Simulation summary

| formula | symmetry | functional | shear modulus [GPa] | Young's modulus [GPa] |
|---|---|---|---|---|
| Pt3Te4 | P-3m1 | r2SCAN+rVV10 | 22 | 59 |
| KInP2 (potassium indium phosphide) | P2_1 | r2SCAN+rVV10 | 15 | 40 |
| Sc2WO6 | P42/mnm | r2SCAN meta-GGA | 94 | 244 |
| PbRu2O6 (lead ruthenium oxide) | P-31m | r2SCAN meta-GGA | 46 | 119 |
| RbCuO2 (rubidium copper oxide) | Pmmm | r2SCAN+U | 30 | 76 |
| HgZnSe2 | Pna21 | r2SCAN meta-GGA | 20 | 54 |
| intermetallic Pb4Bi3 | P6_3/m | r2SCAN+rVV10 | 7 | 19 |
| MgNiP2O7 | Cc | r2SCAN+U | 58 | 149 |
| Sr8Ti8N15 (strontium titanium nitride) | P-4m2 | r2SCAN meta-GGA | 56 | 145 |
| MgIn2Ga2O7 (magnesium indium gallium oxide) | P6_3mc | r2SCAN meta-GGA | 72 | 192 |
| intermetallic Ba4Au2Sn21 | Fmm2 | r2SCAN meta-GGA | 15 | 39 |
| TbThSe2 (terbium thorium selenide) | R-3m | DFT (PBEsol) | 36 | 97 |